DFT results

Q: What does LDA give for Zn3CdS2SeTe (Cm) (+1.5% biaxial strain in the (001) plane, other dimensions held)?
A: The calculated Eg is 0.25 eV.

Q: What does CHGNet 0.3.0 (machine-learned potential) give for CaCdNi4O8 (F-43m)?
A: The min. optical phonon freq. at Γ (imag. as negative) is -122.8 1/cm.

Q: What does PBE+D3(BJ) give for MoSeTe (P3̄m1, No. 164) ((0001) in-plane biaxial strain of -3.6%) (remark: without LO-TO splitting)?
A: The highest optical phonon frequency at Γ is 330 1/cm.

Task: estimate the PET-MAD-S 1.6 (machine-learned potential) result for TaSi4C4Sn (R3m) (remark: doubtful: it includes the strain energy of another functional's geometry).
Answer: E_f -0.01 eV/atom